Calculated properties

Compound	Space group	Case	Theory	Substitution energy [eV]
TiV₂Pt₉	P4/mmm	zirconium incorporated on the vanadium sublattice (Zr(V)), sublattice concentration 1/8	MACE-MPA-0 (machine-learned potential)	-2.03